First-principles data

α-GaGeTe, neutral vacancy on the germanium sublattice (VGe), Ge-rich conditions | r2SCAN+rVV10 | unrelaxed formation energy E_f: 3.66 eV | Δμ_tot: 0.0 μB
Ca-Ir compound Ca5Ir (space group Pnma), neutral vacancy on the iridium sublattice (VIr), Ir-rich conditions | r2SCAN meta-GGA | unrelaxed formation energy E_f: 2.04 eV | Δμ_tot: 0.0 μB
yttrium telluride (YTe3) (space group Cmcm), neutral vacancy on the yttrium sublattice (VY), Y-rich conditions | r2SCAN+rVV10 | unrelaxed formation energy E_f: 6.34 eV
MnFe8 (space group I4/mmm), neutral Mn vacancy, Mn-rich | r2SCAN meta-GGA | unrelaxed formation energy E_f: 2.01 eV | Δμ_tot: 6.2 μB
scheelite-type ZnSrF4, neutral vacancy on the strontium sublattice (VSr), Sr-rich conditions | r2SCAN meta-GGA | unrelaxed formation energy E_f: 15.58 eV | Δμ_tot: 2 μB
La-Pd compound La7Pd3 (space group P6_3mc), neutral vacancy on the lanthanum sublattice (VLa), La-rich growth conditions, 6c site at fractional coordinates (0.46, 0.54, 0.52) | r2SCAN meta-GGA | unrelaxed formation energy E_f: 1.86 eV
In4As3P (space group Pmm2), neutral vacancy on the indium sublattice (VIn), 1b site (0, 0.5, 0.02), under In-rich conditions | r2SCAN+rVV10 (remark: ends as As on In's site beside a vacancy of As) | unrelaxed formation energy E_f: 4.61 eV
Tm2O2S (space group P-3m1), neutral vacancy on the thulium sublattice (VTm), Tm-rich conditions | r2SCAN meta-GGA | unrelaxed formation energy E_f: 14.04 eV | change in total magnetic moment excluding 4f moments: 1 μB
antiperovskite InLa3N, neutral vacancy on the nitrogen sublattice (VN), N-rich conditions | r2SCAN+rVV10 | unrelaxed formation energy E_f: 4.45 eV
promethium nickel osmium germanide (Pm2Ni3OsGe4) (space group P-4m2), neutral vacancy on the osmium sublattice (VOs), Os-rich conditions | r2SCAN meta-GGA | unrelaxed formation energy E_f: 0.83 eV | change in total magnetic moment excluding 4f moments: 0.0 μB
chalcopyrite InAgTe2, neutral vacancy on the silver sublattice (VAg), Ag-rich conditions | r2SCAN+rVV10 | unrelaxed formation energy E_f: 0.77 eV
Y5Si4 (space group Pnma), neutral Si vacancy, site 8d at 0.14 0.04 0.97, Si-rich | r2SCAN meta-GGA | unrelaxed formation energy E_f: 2.68 eV | Δμ_tot: -2.2 μB